WGeO4 in P4/mmm, No. 123, at p = 12 GPa by PBEsol → electronic DOS in a window of about ±0.2 eV centered on the Fermi energy 0.502 states/eV per atom
TlAu6La2 in P-3m1, No. 164, constrained to the La2Au6Al lattice by HISS → electronic DOS in a window of about ±0.2 eV centered on the Fermi energy 0.337 states/eV per atom
Al4Ag5 in P-1, No. 2, ε_[001] = +1.5%, uniaxial by AM05 → electronic DOS in a window of about ±0.2 eV centered on the Fermi energy 0.226 states/eV per atom
Al2NiRu in P4/mmm, No. 123 by LAK → electronic DOS in a window of about ±0.2 eV centered on the Fermi energy 0.191 states/eV per atom, average electron speed at the Fermi level 7.123 10⁵ m/s
MnSeTe in P3m1, No. 156 by r2SCAN+rVV10 → electronic DOS in a window of about ±0.2 eV centered on the Fermi energy 0.361 states/eV per atom, average electron speed at the Fermi level 5.171 10⁵ m/s, spin polarisation near the Fermi level 63.98 %, polycrystalline shear modulus in the Voigt-Reuss-Hill approximation 15.07 GPa, polycrystalline Young's modulus (Hill) 39.78 GPa, single-crystal elastic constant C11 84.39 GPa
Mo2W4Nb in Cm, No. 8, ε_biax = +3% in the (001) plane by LDA+SOC → electronic DOS in a window of about ±0.2 eV centered on the Fermi energy 0.458 states/eV per atom
alpha-CTa2 by LAK → electronic DOS in a window of about ±0.2 eV centered on the Fermi energy 0.213 states/eV per atom, average electron speed at the Fermi level 5.598 10⁵ m/s
YCu in Cmcm, on the lattice of YAu by LDA (VWN) → electronic DOS in a window of about ±0.2 eV centered on the Fermi energy 0.896 states/eV per atom, average electron speed at the Fermi level 2.877 10⁵ m/s